Calculated properties

| crystal | system | method | remark | core-level O 1s binding-energy shift (relative to its element's mean in the defect-free film) [eV] |
|---|---|---|---|---|
| non-crystalline InGaZnO$_{4}$ formed by cooling at 3 kelvin per picosecond | O atom (neighbours Ga at 1.74 Å (which has 3 O), Zn at 1.95 Å (4 O), Zn at 2.00 Å (4 O); 3.03 Å from the defect) at an O vacancy (charge +2; the missing O was bonded to 1 In, 1 Ga and 1 Zn; nearest metals Zn at 2.2 Å, Ga at 2.5 Å, In at 2.7 Å, Ga at 3.2 Å and In at 3.4 Å) | HSE06 ΔSCF on r2SCAN geometries | not checked against measurements; a learned potential made the glass; without the cell's charged background, about 0.2 eV higher per unit of positive charge | 0.50 |